Simulation summary

Within r2SCAN meta-GGA, a neutral Mn-on-Se antisite in MnNiSe<sub>2</sub>O<sub>8</sub> (P-3m1) (36-atom simulation cell, with respect to the elemental phases) (remark: not the ground state) is found to have a ΔE<sub>f</sub> of -2.40 eV.
The (110) surface of Sc4FeZn3 (P4/mmm) (4.5 Å film) was studied in HSE06 hybrid DFT, where its DOS within ~0.2 eV of E<sub>F</sub> equals 0.657 states/eV per atom.
Within DFT-LDA, a neutral Te monovacancy in a sheet of InSiTe<sub>3</sub> (30-atom simulation cell, with respect to the elemental phases) (remark: doubtful: it includes the strain energy of another functional's geometry) is found to have a ΔE<sub>f</sub> of 1.36 eV.
MgAg<sub>2</sub>SiTe<sub>2</sub>S<sub>2</sub> (C2) was studied in r2SCAN meta-GGA, where its Hill-averaged shear modulus G<sub>H</sub> equals 15.26 GPa, its VRH-averaged elastic modulus E equals 41.50 GPa, its mixing enthalpy with respect to I-42m MgAg<sub>2</sub>SiTe<sub>4</sub> and I-42m MgAg<sub>2</sub>SiS<sub>4</sub> equals 20.55 meV per atom, its ν (Hill average) equals 0.360, its polycrystalline longitudinal elastic wave velocity v<sub>l</sub> equals 3.850 km/s and its speed of sound (shear waves, polycrystal) equals 1.803 km/s.
Within HSE06 hybrid DFT, the (100) surface plane of AuSnAs (C2) (16.7 Å thick) (remark: doubtful: it includes the strain energy of another functional's geometry) is found to have a surface energy per unit area of 0.53 J/m^2.
The (100) surface plane of RbNa<sub>2</sub>SbO<sub>4</sub> (I-42m) (8.9 Å thick) was studied in HSE06 hybrid DFT, where its CBM depth below vacuum equals 3.14 eV.
The (100) surface plane of CaMg<sub>2</sub>Zn<sub>9</sub> (C2/m) (4.2 Å thick) was studied in HSEsol, where its electron work function equals 3.99 eV.
P substituting for C (next to 2 Mo, 1 Ti and 3 Zr) in Zr<sub>2</sub>TiMoC<sub>4</sub> (P-1) (site fraction 1/16) was studied in r2SCAN meta-GGA, where its energy of substitution equals 0.36 eV.